Computed values

1. PtRh2 (#164), (0001) surface plane, 6.6 Å thick film: WC theoretical band-gap energy 0.00 eV
2. BiZnMg (#12): rVV10 density of electronic states g(E) within roughly 0.2 eV on either side of the Fermi level 0.281 states/eV per atom
3. BiScSb2Se6 (#8), 2D sheet, 1 ML: rVV10 electron effective mass 0.21 m0
4. SnLa2I2 (#164), 2D sheet, 1 ML: LAK electron affinity χ 4.13 eV
5. HgCd2S2Te (#44), (100) surface plane, 12.9 Å thick film: Stillinger-Weber (force field) specific surface energy 0.70 J/m^2
6. Cr2LaP2 (#139): LDA density of electronic states g(E) within roughly 0.2 eV on either side of the Fermi level 0.876 states/eV per atom, spin polarization near EF 37.05 %, maximum local spin moment 0.946 μB
7. Ga2Pt2Ba (#139): r²SCAN length of lattice vector a 4.405 Å, unit-cell edge length c 11.02 Å
8. NiMg4B15 (#8), intermediate defect pair: PET-OMat-S+D3(BJ) (machine-learned potential) pair interaction energy (negative = attractive) -0.990 eV
9. Zn3La2Ge (#25), substitutional Hg impurity at the Zn site (Hg_Zn) (next to 2 Ge and 1 Zn), site fraction 1/12: HSE06 substitution energy -0.04 eV
10. SrGe2 (Pnma), Ba substituting for Sr (9-fold site), 1 in 8: HSE06 (remark: doubtful: it includes the strain energy of another functional's geometry) substitution energy -0.01 eV
11. NbRuO4 (#113), (100) surface plane, 9.6 Å thick film: PBEsol density of electronic states g(E) within roughly 0.2 eV on either side of the Fermi level 0.401 states/eV per atom
12. Sc3AsTe (#11), (100) surface plane, 19.2 Å thick film: HSE06 WF 2.76 eV
13. ordered inverse spinel dizinc titanate, substitutional Mo impurity at the Ti site (Mo_Ti), site fraction 1/4: r²SCAN theoretical max. energy gap near EF 1.527 eV, theoretical energy of the lowest unoccupied state relative to the highest occupied state 0.509 eV; vs experiment: undoped Zn2TiO4 (cubic inverse spinel, Fd-3m): optical gap 3.44 eV (direct Tauc plot, phase assigned within multiphase powder, diffuse reflectance Tauc plot)
14. Ga2Au3Sr (#191): r²SCAN (remark: doubtful: the k-mesh, or the interpolation on it, may be too coarse) length of lattice vector a 5.883 Å, unit-cell edge length c 4.121 Å, mean nearest-neighbour (NN) distance of strontium for a coordination number of 18 3.526 Å
15. In4PAs2Sb (P-42m), neutral As-on-Sb antisite, 32-atom cell, from the pure elements: r2SCAN+SOC (remark: doubtful: it includes the strain energy of another functional's geometry) formation energy -0.48 eV
16. Ga2CuPdCa (#119), (100) surface plane, 4.2 Å thick film: PBEsol density of electronic states g(E) within roughly 0.2 eV on either side of the Fermi level 0.551 states/eV per atom
17. GaAu2Te3 (#9), (010) surface plane, 13.1 Å thick film: HSE06 (remark: doubtful: it includes the strain energy of another functional's geometry) specific surface energy 0.27 J/m^2
18. Pt4BaSi4 (#87): MACE-MPA-0 (machine-learned potential) formation enthalpy -0.85 eV/atom
19. Ba5P4 (#64), substitutional K impurity at the Ba site (K_Ba) (14-fold site), site fraction 1/20: HSE06 theoretical max. energy gap near EF 1.583 eV, theoretical energy of the lowest unoccupied state relative to the highest occupied state 0.000 eV
20. Ga6P5Sb (#8), (010) surface plane, 17.6 Å thick film: r²SCAN electron affinity χ 4.32 eV
21. Al5CoTaTi3 (#99), neutral missing Ta atom (v_Ta), supercell of 40 atoms: optPBE-vdW (remark: doubtful) net spin magnetic moment per cell 0.536 μB
22. Pt2B, (10-11) slab, approximately 10 Å thick, with Au on the outermost Pt sites: HSE06 WF 5.18 eV
23. AlAuNiHf (#164): PBEsol (remark: without LO-TO splitting) highest phonon wavenumber at q = 0 (without LO–TO splitting) 331 cm⁻¹
24. Ga5FeRu4 (#123), (110) surface plane, 8.4 Å thick film: PBEsol WF 4.78 eV